RPBE gives a (100)-oriented film of ordered PtGe0.5Si0.5 (about 8 Å thick ({110} on the underlying tetragonal axes), with Sn for the outermost Ge) an E_vac − EF of 4.09 eV.
LDA predicts that orthorhombic ReW2 (Fmmm) has a total DOS at the Fermi energy of 0.768 states/eV per atom and an average electron speed at the Fermi level of 7.059 10⁵ m/s.
PBE+D3(BJ) gives monoclinic BiSbSc2Se4Te2 (Cm) a mh* (harmonic average over directions) of 0.212 m_e.
r2SCAN predicts that In substituting for Sn (In_Sn) in tetragonal SSeSn (I41md) (1 in 8) has a substitutional energy of 0.38 eV.